HISS gives a substitutional nickel impurity at the gold site (NiAu) in CuAuO2 [I4122] (substitution level 1/8) a D(E) averaged from about 0.4 eV below to about 0.4 eV above EF of 0.373 states/eV per atom.